With r2SCAN, we obtain for CuCdAlS3 (Cm) (remark: doubtful) a hole mass (harmonic mean over directions) of 1.083 m_e.
Calculations on Sr2Ca4P3At3 (C2/m) with PBEsol yield a hole mass (harmonic mean over directions) of 0.525 m_e, a shear modulus (Hill average) of 20.61 GPa, a Young's modulus (Hill average) of 51.42 GPa, a highest zone-centre vibration of the computed cell of 261.0 cm⁻¹, an energy of mixing from Sr2PAt and Ca2PAt in the R-3m structure of 6.275 meV/atom and a Poisson's ratio (Hill average) of 0.247.
Calculations on BaGa2B2O7 (R32) with r2SCAN (remark: doubtful) yield a hole mass (harmonic mean over directions) of 8.683 m_e.
Calculations on LaYMo$_2$N$_6$ (Pm, #6) with LDA (remark: doubtful) yield a hole mass (harmonic mean over directions) of 1.340 m_e.
Calculations on BaSeI (Immm) with LDA (remark: doubtful) yield a hole mass (harmonic mean over directions) of 2.062 m_e.
With optPBE-vdW, we obtain for Hf$_2$Sn$_3$S$_{10}$ (P$\bar{3}$m1, #164) a hole mass (harmonic mean over directions) of 1.122 m_e.
Calculations on Zn$_2$GeSiAs$_4$ (I$\bar{4}$, #82) with optB88-vdW (remark: doubtful: the gap is so narrow that the bands may be inverted) yield a hole mass (harmonic mean over directions) of 0.053 m_e.
Calculations on CaCdAsH (P6$_3$mc, #186) with MS-B86bl yield a hole mass (harmonic mean over directions) of 0.496 m_e.
With r2SCAN+D4, we obtain for CsCaCO3F (P-6m2) (remark: doubtful) a hole mass (harmonic mean over directions) of 1.708 m_e.
With r2SCAN, we obtain for InAl$_4$PSb$_4$ (I$\bar{4}$, #82) a hole mass (harmonic mean over directions) of 0.238 m_e.
Calculations on SrPb$_2$SnTe$_4$ (P4/mmm, #123) with mBEEF yield a hole mass (harmonic mean over directions) of 0.145 m_e.
With PBEsol, we obtain for BeCuAs (R$\bar{3}$m, #166) a hole mass (harmonic mean over directions) of 0.186 m_e, a shear modulus (Hill average) of 35.50 GPa, a Young's modulus (Hill average) of 95.87 GPa, an elastic constant C11 of 168.1 GPa and an elastic constant C12 of 88.82 GPa.
With LDA, we obtain for GaAlSTe$_2$ (Cc, #9) a hole mass (harmonic mean over directions) of 0.577 m_e.
With HSE06, we obtain for In$_4$AlGaAs$_4$Sb$_2$ (P1, #1) a hole mass (harmonic mean over directions) of 0.094 m_e and an energy of mixing from In2AlAs2Sb and In2GaAs2Sb in the Cm structure of 0.104 meV/atom.
With LAK, we obtain for RbScGeBr$_6$ (P312, #149) a hole mass (harmonic mean over directions) of 3.643 m_e.
With PBEsol, we obtain for CsSnSb (P3m1, #156) a hole mass (harmonic mean over directions) of 0.173 m_e, a shear modulus (Hill average) of 12.31 GPa, a Young's modulus (Hill average) of 31.39 GPa, an elastic constant C11 of 45.76 GPa and an elastic constant C12 of 14.39 GPa.
Calculations on NaLuTe$_2$ (R$\bar{3}$m, #166) with LMBJ yield a hole mass (harmonic mean over directions) of 0.397 m_e.
Calculations on ZrGe$_3$Si$_2$N$_8$ (R$\bar{3}$m, #166) with r2SCAN (remark: doubtful) yield a hole mass (harmonic mean over directions) of 0.960 m_e.
With r2SCAN, we obtain for MgHgSi$_2$As$_3$P (P1, #1) a hole mass (harmonic mean over directions) of 0.267 m_e.
Calculations on CrAlH6 (R-3) with r2SCAN yield a hole mass (harmonic mean over directions) of 0.663 m_e and a largest spin moment on one atom of 2.358 μB.
With r2SCAN, we obtain for InAl2P2Sb (Cm) a hole mass (harmonic mean over directions) of 0.234 m_e and a highest zone-centre vibration of the computed cell of 415.9 cm⁻¹.
With PBEsol, we obtain for Cs$_2$ZnSnCl$_6$ (Fm$\bar{3}$m, #225) a hole mass (harmonic mean over directions) of 0.584 m_e, a shear modulus (Hill average) of 14.14 GPa, a Young's modulus (Hill average) of 37.23 GPa, an elastic constant C11 of 58.66 GPa and an elastic constant C12 of 21.36 GPa.
With r2SCAN, we obtain for BaSrCd$_2$F$_8$ (Cm, #8) (remark: doubtful) a hole mass (harmonic mean over directions) of 2.868 m_e.
Calculations on Y$_3$O$_4$Br (P4/mmm, #123) with PBEsol yield a hole mass (harmonic mean over directions) of 1.166 m_e.
With r2SCAN, we obtain for ordered AlSb$_{0.625}$As$_{0.375}$ (R3, #146) (remark: doubtful: the gap is so narrow that the bands may be inverted) a hole mass (harmonic mean over directions) of 0.115 m_e.
With r2SCAN, we obtain for CaMoSe4 (I41/a, no. 88) (remark: doubtful: the gap is so narrow that the bands may be inverted) a hole mass (harmonic mean over directions) of 0.943 m_e.
Calculations on In$_3$GaSeS$_3$ (Pm, #6) with LAK yield a hole mass (harmonic mean over directions) of 0.732 m_e.
Calculations on AgInAt$_4$ (I$\bar{4}$, #82) with TASK yield a hole mass (harmonic mean over directions) of 0.859 m_e.
With r2SCAN-L, we obtain for LiScTe$_2$ (R$\bar{3}$m, #166) a hole mass (harmonic mean over directions) of 0.332 m_e.
With PBEsol, we obtain for Ba$_4$SiGe$_3$O$_{12}$ (P1, #1) a hole mass (harmonic mean over directions) of 3.719 m_e, a shear modulus (Hill average) of 26.43 GPa, a Young's modulus (Hill average) of 68.54 GPa, a highest zone-centre vibration of the computed cell of 978.7 cm⁻¹, an energy of mixing from BaSiO3 and BaGeO3 in the P212121 structure of 2.304 meV/atom and a Poisson's ratio (Hill average) of 0.296.
Calculations on TiSi$_3$C$_4$ (R3m, #160) with PBEsol yield a hole mass (harmonic mean over directions) of 0.731 m_e, a shear modulus (Hill average) of 86.21 GPa, a Young's modulus (Hill average) of 226.8 GPa, an elastic constant C11 of 413.0 GPa and an elastic constant C12 of 113.4 GPa.
Calculations on YVSe4 (I41/a) with HLE17 yield a hole mass (harmonic mean over directions) of 1.158 m_e.